According to AM05, the tin lanthanum niobium oxide Sn2LaNbO6 (C2/m, No. 12) (remark: doubtful) has a hole mass (harmonic mean over directions) of 0.891 m_e.

At the revTPSS level, ordered Ge0.3Si0.7 (Imm2, No. 44) (+3% biaxial strain in the (001) plane, other dimensions held) shows a hole mass (harmonic mean over directions) of 0.162 m_e.

At the DFT (PBEsol) level, YInF6 (P4/mmm) (+1.5% biaxial strain in the (110) plane) (remark: doubtful) shows a hole mass (harmonic mean over directions) of 3.460 m_e.

At the revPBE level, BiAlO3 (R3m) shows a hole mass (harmonic mean over directions) of 1.407 m_e.